According to r2SCAN+rVV10, Be10ZnCdO12 (P1) (remark: doubtful: it includes the strain energy of another functional's geometry) has a formation enthalpy of -2.7 eV atom⁻¹.

At the PET-OMat-S (machine-learned potential) level, trigonal TaNb2CN2 (P3m1, trigonal) shows a formation enthalpy of -0.9 eV atom⁻¹.